DFT results

According to HSE12s, the (100) surface of Ru2CuAl3 in P4/nmm, tetragonal (10.6 Å film) (remark: doubtful: it includes the strain energy of another functional's geometry) has an E_surf of 2.03 J/m^2. According to r2SCAN, the (11-20) surface of NiTeS2 in R-3m, rhombohedral (6.8 Å film) has an E_surf of 0.44 J/m^2. At the r2SCAN+D3(BJ)-ATM level, the (11-20) surface of InGa4P5 in R3m, rhombohedral (5.9 Å film) (remark: doubtful: it includes the strain energy of another functional's geometry) shows an E_surf of 0.99 J/m^2. At the HSEsol+SOC level, the (110) surface of NbRh2Al3 in P4/mmm, tetragonal (6.2 Å film) (remark: doubtful: it includes the strain energy of another functional's geometry) shows an E_surf of 2.29 J/m^2. According to BEEF-vdW, the (110) surface of TiTaMoIr in F-43m, cubic (6.6 Å film) (remark: doubtful: it includes the strain energy of another functional's geometry) has an E_surf of 2.80 J/m^2. At the r2SCAN level, the (100) surface of TlSbO4 in Cmmm (13.7 Å film) shows an E_surf of 1.83 J/m^2. At the PBEsol level, the (010) surface of Hf2RuPdBi2 in I-42d, tetragonal (4.5 Å film) shows an E_surf of 1.36 J/m^2. According to r2SCAN, the (010) surface of Hf3ZrC2N2 in C2/m, monoclinic (4.9 Å film) has an E_surf of 3.53 J/m^2. At the PBEsol+D3(BJ) level, the (001) surface of perovskite calcium metaplumbate (11.3 Å film) (remark: doubtful: it includes the strain energy of another functional's geometry) shows an E_surf of 1.41 J/m^2. According to PBEsol, the (10-10) surface of SrMgAg2Ga2 in P-3m1, trigonal (11.6 Å film) has an E_surf of 1.12 J/m^2. At the EAM (force field) level, the (110) surface of TaW2Mo in F-43m, cubic (6.7 Å film) shows an E_surf of 2.34 J/m^2. At the PBEsol level, the (010) surface of Au2Al in Cmc21, orthorhombic (17.7 Å film) shows an E_surf of 1.33 J/m^2.